Stillinger-Weber (force field) gives CdZn4S5 (P3m1) (+2% biaxial strain in the (0001) plane, other dimensions held) a strain energy of 9.684 meV atom⁻¹ and a ⟨σ_∥⟩ (tension positive) of 3.723 GPa.
MACE-MPA-0 (machine-learned potential) predicts that tetragonal sodium thioarsenate (#114) (biaxial ε_∥ = -1.2%, (100) plane) has a strain energy of 0.961 meV atom⁻¹ and a ⟨σ_∥⟩ (tension positive) of -0.575 GPa.
MEAM (force field) predicts that orthorhombic Mn2FeCo (#71) (biaxial ε_∥ = +0.8%, (001) plane) has a strain energy of 1.424 meV atom⁻¹ and a ⟨σ_∥⟩ (tension positive) of 2.384 GPa.
SevenNet-0 (machine-learned potential) gives tetragonal EuPdPtAs2 (#129) (biaxial ε_∥ = +1.5%, (001) plane) a strain energy of 1.760 meV atom⁻¹ and a ⟨σ_∥⟩ (tension positive) of 0.940 GPa.
PET-OMat-S (machine-learned potential) predicts that orthorhombic Li2Ga (#63) (biaxial ε_∥ = +1%, (010) plane) has a strain energy of 0.518 meV atom⁻¹ and a ⟨σ_∥⟩ (tension positive) of 0.534 GPa.
PET-OMAD-S+D3(BJ) (machine-learned potential) gives trigonal InGa3Se2S2 (#156) (+1% [11-20] uniaxial strain) a strain energy of 0.501 meV atom⁻¹ and a uniaxial stress (+ tensile, − compressive) of 0.747 GPa.
PBEsol predicts that tetragonal zirconia (+3% [110] uniaxial strain) has a strain energy of 12.47 meV atom⁻¹ and a uniaxial stress (+ tensile, − compressive) of 12.28 GPa.
GFN1-xTB (tight binding) gives SC16 gallium arsenide (biaxial ε_∥ = +3%, (111) plane) a strain energy of 11.78 meV atom⁻¹ and a ⟨σ_∥⟩ (tension positive) of 2.703 GPa.
PET-OMat-S (machine-learned potential) predicts that orthorhombic Lu2RhCoC2 (#47) (biaxial ε_∥ = -1.5%, (100) plane) has a strain energy of 7.548 meV atom⁻¹ and a ⟨σ_∥⟩ (tension positive) of -5.622 GPa.
SevenNet-l3i5 (machine-learned potential) predicts that tetragonal RuNiAl3 (#107) (biaxial ε_∥ = +2%, (110) plane) has a strain energy of 7.283 meV atom⁻¹ and a ⟨σ_∥⟩ (tension positive) of 4.284 GPa.
MACE-MPA-0 (machine-learned potential) gives tetragonal Ru2Co3Au3 (#99) (+2% [100] uniaxial strain, lateral dimensions fixed) a strain energy of 3.760 meV atom⁻¹ and a uniaxial stress (+ tensile, − compressive) of 4.040 GPa.
LDA gives monoclinic TaW3S8 (#8) ((100) plane strained biaxially by +2%, remaining dimensions unchanged) a strain energy of 12.72 meV atom⁻¹ and a ⟨σ_∥⟩ (tension positive) of 5.894 GPa.
PBEsol gives ScInNb2O8 (P2) (+3% shear strain between [001] and [010]) a strain energy of 2.086 meV atom⁻¹ and a shear stress of 1.837 GPa.
MACE-MPA-0 (machine-learned potential) gives SrRuO3 (I4/mcm) (+1.6% biaxial strain in the (001) plane) a strain energy of 3.334 meV atom⁻¹ and a ⟨σ_∥⟩ (tension positive) of 2.634 GPa.
PBE+D3(BJ) predicts that rhombohedral GaAlAsSb (#160) (biaxial ε_∥ = +2%, (0001) plane) has a strain energy of 7.898 meV atom⁻¹ and a ⟨σ_∥⟩ (tension positive) of 2.328 GPa.
PET-OMAD-S (machine-learned potential) gives TiGeO4 (Cmmm) (-0.5% biaxial strain in the (010) plane) a strain energy of 1.055 meV atom⁻¹ and a ⟨σ_∥⟩ (tension positive) of -3.357 GPa.
PBEsol predicts that a sheet of tungsten ditelluride (uniaxially strained in-plane by -1.6%, normal to a shortest lattice vector) has a strain energy of 3.037 meV atom⁻¹ and a uniaxial stress (tension positive) of -1.649 N/m.
MACE-MPA-0 (machine-learned potential) predicts that monoclinic InVSe4 (#14) (-1% [010] uniaxial strain) has a strain energy of 0.575 meV atom⁻¹ and a uniaxial stress (+ tensile, − compressive) of -0.839 GPa.
MACE-MPA-0+D3(BJ) (machine-learned potential) gives monoclinic GaAlO3 (#8) (+1% [010] uniaxial strain) a strain energy of 0.892 meV atom⁻¹ and a uniaxial stress (+ tensile, − compressive) of 2.821 GPa.
PET-MAD-S 1.6 (machine-learned potential) predicts that Cd2Zn6S7Se (Cm) (-0.75% biaxial strain in the (010) plane) has a strain energy of 0.849 meV atom⁻¹ and a ⟨σ_∥⟩ (tension positive) of -0.857 GPa.
PBE+D3(BJ) predicts that NbW2MoSe8 (Pmm2) (-1.5% biaxial strain in the (010) plane) has a strain energy of 6.633 meV atom⁻¹ and a ⟨σ_∥⟩ (tension positive) of -3.511 GPa.
PET-MAD-S 1.6 (machine-learned potential) gives PX-phase lead titanate (biaxial ε_∥ = +1.5%, (001) plane) a strain energy of 1.833 meV atom⁻¹ and a ⟨σ_∥⟩ (tension positive) of 1.292 GPa.
AM05 gives rhombohedral Li7TaO6 (#146) (+4.5% [0001] uniaxial strain) a strain energy of 7.457 meV atom⁻¹ and a uniaxial stress (+ tensile, − compressive) of 5.709 GPa.
PET-MAD-S 1.6 (machine-learned potential) predicts that a sheet of SnGePCl (strained +0.75% along both in-plane axes) has a strain energy of 0.538 meV atom⁻¹ and an average in-plane stress (tensile positive) of 0.471 N/m.